Calculated properties

compound, case, theory, remark, result
hafnon (HfO4Si), "Sb atom occupying a Hf lattice site (Sb_{Hf}), charge 0, spin 1/2, about D2d symmetry, nucleus: Si with 4 O at 1.62 Å, 3.01 Å from the atom with the most spin, mean of 2 alike", HSE06, this charge is never the stable one; the isotropic part lacks core polarization, smallest-magnitude principal value of the ²⁹Si hyperfine tensor 2.81 MHz; intermediate-magnitude principal value of the ²⁹Si hyperfine tensor 4.61 MHz; largest-magnitude principal value of the ²⁹Si hyperfine tensor 4.86 MHz
a-Ga-Zn-O (cation ratio Ga:Zn = 2:1), "Ga atom (bonded to 5 O; to 4 O without the defect; 3.81 Å from the defect) at an O vacancy (charge 0; the missing O was bonded to 3 Ga; nearest metals Ga at 1.4 Å, Ga at 1.9 Å, Ga at 2.7 Å, Zn at 3.2 Å and Ga at 3.5 Å)", r2SCAN, such values missed their lab check; a learned potential made the glass, gallium-71 quadrupolar coupling C_Q 8.6 MHz; η_Q 0.71
gaseous SiClBr2, name: dibromochlorosilyl radical, binary-encounter-Bethe (BEB) theory on G0W0 levels//ωB97X-D3(BJ), not checked against measurements, electron energy E_max at peak ionization cross section 62 eV
"In-Ga-Zn oxide (amorphous, 2:3:1 metal atomic ratio)", "H atom (neighbours Ga at 1.82 Å (which has 4 O), In at 1.87 Å (5 O); nearest O at 2.50 and 2.65 Å) at an O vacancy holding one H (charge 0; as H on metal; the missing O was bonded to 1 In and 2 Ga; nearest metals Ga at 1.7 Å, In at 2.2 Å, Ga at 2.4 Å, Ga at 3.4 Å and Ga at 3.8 Å)", LAK on r²SCAN geometries, a learned potential made the glass; this form is never the stable one in HSE06, spin-up minus spin-down s-electron count in the atomic PAW sphere 0.005 electrons